Computed values

Calculations on interstitial Mn (Mn<sub>i</sub>) in polar orthorhombic hafnium(IV) oxide (space group Pca2<sub>1</sub>, No. 29) with DFT-r2SCAN (remark: a lower state may be missing) yield a Mn site-projected magnetic moment inside the PAW augmentation sphere, defect charge +4 of 2.69 μ_B, a Mn site-projected magnetic moment inside the PAW augmentation sphere, defect charge +3 of 1.86 μ_B, a Mn site-projected magnetic moment inside the PAW augmentation sphere, defect charge +2 of 0.98 μ_B and a Mn site-projected magnetic moment inside the PAW augmentation sphere, defect charge -2 of 1.29 μ_B.